Simulation summary

DFT-LDA gives polar o-phase HfO₂ with Zr replacing 50% of the cations plane by plane, in adjacent cation planes normal to its a axis (unstrained Hf₁₆Zr₁₆O₆₄ supercell) a unit-cell dimension a of 5.198 Å, a lattice constant b of 4.996 Å and a lattice parameter c of 5.013 Å.
ωB97M-V//ωB97X-D3(BJ) predicts that Co(CO)₂⁻ formation through loss of neutral NO in DEA to gaseous Co(CO)₂(NO) (remark: not checked against measurements; spin-contaminated; a ground state's spin is unsure) has a thermochemical threshold at 0 K of 0.82 eV.
RPBE on rescaled r2SCAN geometries gives a free-standing 0.21 nm thick (110) film of RuAl in Pm-3m (1 atomic layer) (remark: not checked against measurements) a formation energy per atom relative to the parent bulk crystal at 0 K of 1.636 eV atom⁻¹ and a surface excess energy based on nominal area at 0 K of 2.03 J/m2.
LAK on r2SCAN geometries predicts that an O atom (bonded to 1 In and 3 Ga; to 1 In and 2 Ga without the defect; 2.65 Å from the defect) at an O vacancy (charge 0; the missing O was bonded to 1 Ga and 2 Zn; nearest metals Ga at 1.5 Å, Zn at 1.7 Å, Zn at 1.9 Å, Ga at 2.7 Å and Ga at 2.7 Å) in a-InGaZnO₄ (cooling rate 270 K/ps) (remark: such values missed their lab check; a learned potential made the glass; includes a lasting rearrangement of the glass) has a nuclear quadrupole coupling constant C_Q of ¹⁷O of 1.64 MHz.
r2SCAN on r2SCAN+rVV10 geometries gives an In atom (bonded to 3 C, and to O of the surface) of intact adsorbed InMe3 on amorphous SiO₂ with a surface OH density of 4.1 nm⁻² (adsorption density 0.69 nm⁻²) (remark: one small patch, and a learned potential made the glass; the surface is metastable, as it has a lower form) a ground-state partial charge on In from Bader analysis of 1.27 e, a final-state Bader charge of In, including the core-hole charge of 1.64 e and a ΔN_Bader of the adsorbate (core-hole state minus ground state, overestimates charge transfer) of 0.10.
RPBE predicts that Si in Fd-3m (under a constant hydrostatic pressure of 8 GPa, in tension along [111], other stresses relaxed, stress and strain counted from the hydrostatic state) (remark: not checked against measurements) has an ideal strength in tension (first peak of the true stress vs. strain curve) of 26.4 GPa and an ε_eng at peak tensile stress of 22.5 %.
PBE0-D3(BJ)/SMD//B3LYP-D4 with 12 explicit outer waters gives the aqueous half-reaction [RuF(H2O)5]²⁺ + e⁻ ⇌ [RuF(H2O)5]⁺ (remark: the method's mean absolute error on like measurements is 0.19 V) a standard half-cell reduction potential versus SHE of -0.01 V.
r2SCAN+rVV10 gives the reaction Si-C + NH3 → Si-NH2 + H-C of one molecule with one Si-C bond in amorphous SiBCN with 8 at.% H (Si₂₈B₂₄N₅₄C₈H₁₀ model) (final state of the reaction at one representative bond, initial d(Si–C) = 1.88 Å, attacked Si bound to 3 N + 1 C, leaving C to 1 B + 3 Si, initial angles to the bond at C = 77°, 99°, 115°) (remark: the glass is a bond-switching model) a Bader atomic charge Q of the attacked silicon centre of 3.12 e, an atoms-in-molecules (AIM) net charge of the leaving carbon of -2.04 e, a partial charge (Bader) on the molecule's N of -1.66 e and an atoms-in-molecules (AIM) net charge of the transferred hydrogen of 0.05 e.
hybrid DFT (HSE06) predicts that an extra hydrogen atom in an interstitial position near the boundary between HfO₂/SiO₂ and the (001) face of Si₀.₇₅Ge₀.₂₅ strained to match silicon (0.6 Å into the amorphous SiO2 from interface 4, the lower (001) face of Si0.75Ge0.25 against SiO2, bonded to 2 Si at charge +1, bonded to 1 Si at charge -1) (remark: one site in one model; a lower state of another sort isn't counted; its depth differs with its charge; this method missed its lab check; includes rebonding) has a vertical trap level above EV of Si₀.₇₅Ge₀.₂₅, charge state 0 → -1 of 0.94 eV, a reorganization energy in the final charge state, q = 0 → -1 of 0.15 eV and a configuration coordinate displacement ΔQ for the 0/-1 transition of 6.0 amu^½ Å.
DFT (r2SCAN) gives Cl substituting for Cu at the coincidence interface of Al-terminated θ-CuAl2(001) with Ti(0001) (substituting on the most compressed Cu site, one solute atom per 1.08 nm², matched at 3:15 surface cells, rotated by 15°, Ti strained by 0.1% and -3.6%) (remark: not checked against measurements; an idealized interface, with no sites tried inside the Ti; the partner has distorted; the host has moments that may be an artifact; the interface was relaxed in a higher electronic state; the solute relaxes over 1 Å off that site) an E_seg relative to a substitutional site in bulk CuAl₂ (negative if bound) of -2.34 eV.
rev-vdW-DF2//r2SCAN+rVV10 predicts that the reaction HfCl4 → HfCl3* + Cl* at a full inhibitor layer of bis(dimethylamino)dimethylsilane (bound by SiMe2(NMe2)2 → SiC4H12N* + C2H6N*; 1.3 per nm²) on bare C54-TiSi2(001) (1.57 nm² cell) (remark: not checked against measurements; other bonds change too; the slab has a lower form) has a reaction energy to the adsorbed products, relative to the separated reactants of -2.86 eV.
ωB97M-V without VV10//ωB97X-D3(BJ) predicts that gaseous Ti(C5Me5) (name: (pentamethylcyclopentadienyl)titanium) (remark: a ground state's spin is unsure) has a permanent dipole moment (PDM) of 2.19 D.
transition-state theory on RPBE with r2SCAN+rVV10's prefactor predicts that a single Ir adatom on two layers of pseudomorphic Ir on Ru(0001) (remark: not checked against measurements; the added element's arrangement is assumed) has a single-path hopping rate in the most favourable direction at 25 °C of 96000 s⁻¹, a single-path hopping rate in the most favourable direction at 100 °C of 3e+06 s⁻¹, a single-path hopping rate in the most favourable direction at 250 °C of 1.5e+08 s⁻¹ and a single-path hopping rate in the most favourable direction at 400 °C of 1.3e+09 s⁻¹.
transition-state theory on rev-vdW-DF2//r2SCAN+rVV10 gives the reaction Hf(NMe2)4 → HfC8H24N4(H)* (in which the surface's O-H bond parts, with what it took from the surface in brackets; Hf(NMe2)4 = tetrakis(dimethylamido)hafnium) at a full inhibitor layer of methanethiol (bound by MeSH + OH* → CH3S* + H2O; 3.3 per nm²) on amorphous HfO2 with 6.7 OH per nm² (1.19 nm² cell, gas at 10 Pa) (remark: not checked against measurements; from a constrained structure, not a true saddle; one patch of a glass that a learned potential made; the product can fall back, so it assumes a further step that takes 1 s; with estimated vibrations) a log10 of the net turnover frequency in s⁻¹ at 150 °C, neglecting competing reactions of -4.5, a log10 of the net turnover frequency in s⁻¹ at 250 °C, neglecting competing reactions of -7.6 and a log10 of the net turnover frequency in s⁻¹ at 350 °C, neglecting competing reactions of -9.7.
a collision-limit estimate on ωB97M(2)//PBE0-D3(BJ) predicts that the gas-phase reaction Ti(nPr)4 → Ti(nPr)3 + nPr (remark: not checked against measurements) has a log10 of the upper limit to the high-pressure-limit rate constant (s⁻¹) at 200 °C of -8.3, a log10 of the upper limit to the high-pressure-limit rate constant (s⁻¹) at 300 °C of -3.4 and a log10 of the upper limit to the high-pressure-limit rate constant (s⁻¹) at 400 °C of 0.1.
DFT-LDA predicts that gallium-doped TiO₂ anatase (2 Ga in place of titanium and 1 vacant oxygen site in 8 formula units) (lowest-energy config. found, stress = 0, SG C2/m, ideal anatase axes, a ≤ b) (remark: the same calculation in PBEsol on the r2SCAN+rVV10 structure missed its lab check; the anatase cell is probably only metastable) has a clamped-ion permittivity ε∞,a of 5.73, a high-frequency dielectric constant along b of 5.14 and an ε∞ (E ∥ c) of 5.30.
DFT (r2SCAN) predicts that a Ga atom (neighbours O at 1.83, 1.85, 1.86 and 1.94 Å; nearest metal Zn at 2.87 Å; 4.58 Å from the defect) at an O vacancy (charge +1; the missing O was bonded to 1 In, 1 Ga and 2 Zn; nearest metals Zn at 1.8 Å, Ga at 1.9 Å, In at 2.2 Å, Zn at 2.4 Å and In at 3.4 Å) in amorphous In-Ga-Zn oxide (In:Ga:Zn = 1:1:2) (remark: not checked against measurements; a learned potential made the glass; it may ionize in a larger cell; this method's Ga and In couplings were 30 to 70% too small in two measured radicals; the isotropic part lacks core polarization; this form is never the stable one in HSE06) has a Ga-69 isotropic HFCC of 117 MHz, a smallest-magnitude ⁶⁹Ga A-tensor principal value of 114 MHz, a ⁶⁹Ga hyperfine principal value (intermediate in magnitude) of 114 MHz and a largest-magnitude principal component of the gallium-69 hyperfine interaction of 122 MHz.
rev-vdW-DF2//r2SCAN+rVV10 gives the ligand transfer Cl* + H(Me2amd) → Me2amd* + HCl (Me2amd = N,N'-dimethylacetamidinate), which hands Me2amd to a top Cu atom (originally bonded to 4 Cl) on (001) surface of CuCl₂ (1.67 nm² supercell) (remark: not checked against measurements; a lower magnetic state may exist; a surface atom is also pulled from its site; its electronic state is in doubt) an energy of the adsorbed products relative to the separated reactants, before desorption of 0.84 eV.
DFT-LDA gives tetragonal (P42/nmc) Hf0.5Zr0.5O2 with Sc on 6.25% of the cation sites and F on 3.12% of the anion sites (stress-free, one quasi-random Hf15Zr15Sc2O62F2 cell) (remark: not checked against measurements; the cell is held, and may deform if free) an average high-frequency dielectric constant ε∞ of 5.31.
r2SCAN+rVV10 predicts that the etch step *ReCl3 + *Cl → ReCl4(g) (the Re is an adatom, and takes Cl from the terrace) on Re(0001) with 3.8 Cl per nm² on its terrace (1.05 nm² cell) (remark: not checked against measurements) has a reaction energy to the adsorbed product in its lowest form found of 0.30 eV.
PBEsol on r2SCAN+rVV10 geometries gives rutile TiO₂ with 3 Ti replaced by Ge in a supercell of 8 formula units (one quasi-random cell, stress-free, space group C2/m, the ideal rutile cell's axes a ≤ b) (remark: not checked against measurements) an avg. Ti Born effective charge (BEC, aa component) of 5.80 e, a site-averaged b-axis Born effective charge of titanium of 5.80 e, a Born effective charge along c averaged over all Ti ions of 6.93 e, an avg. Ge Born effective charge (BEC, aa component) of 4.62 e, a site-averaged b-axis Born effective charge of germanium of 4.62 e and a Born effective charge along c averaged over all Ge ions of 5.06 e.
r2SCAN molecular dynamics predicts that the recoil ejection of O from the surface of clean TiN(100) surface after addition of 1.4 O/nm² (0.71 nm² slab at 0 K, outermost O launched along the outward normal, 1 bond to substrate Ti) (remark: not checked against measurements) has a threshold recoil energy of 8.13 eV and a ratio of threshold recoil energy to frozen-atom removal energy of 1.07.
hybrid DFT (HSE06) predicts that O vacancy (V_O) in an MIM stack of amorphous Al₂O₃ with Ru(0001) electrodes (in amorphous Al₂O₃, 7.5 Å from the outermost electrode layer at interface 2, site with 3 Al nearest neighbours, areal density 10.5×10¹³ cm⁻²) (remark: one site in one model; run without spin) has a change in the electrode's Bader electron count caused by the defect of 1.43 and a shortest distance between Al atoms across the vacancy of 3.50 Å.
DFT (r2SCAN) predicts that interstitial silicon in diplatinum silicide in I4/mmm (remark: not checked against measurements) has an effective defect formation energy in the stoichiometric compound at 300 °C of 3.11 eV.